DFT results

Q: What does r²SCAN+rVV10 give for a Cl atom (bonded to Al) of gaseous chlorodiethylaluminium (AlEt2Cl) (isolated molecule)?
A: The interatomic distance between bonded Cl and Al atoms is 2.11 Å.

Q: What does PBEsol ΔSCF on r²SCAN+rVV10 geometries give for an O atom (bonded to H and C, and to Ga of the surface; donating an H bond to O) of intact adsorbed MeOH on amorphous InGaZnO4 with a surface OH density of 6.9 nm⁻² (adsorbate coverage of 0.86 per nm²) (remark: its lab check passed, but had no case like this; one small patch, and a learned potential made the glass; the surface is metastable, as it has a lower form; at best metastable, as a reacted form is lower)?
A: The binding energy E_b of the oxygen 1s level with respect to the vacuum level of the surface without adsorbates (calibrated to one measured line) is 538.17 eV and the XPS chemical shift of O 1s from the substrate component is 3.52 eV.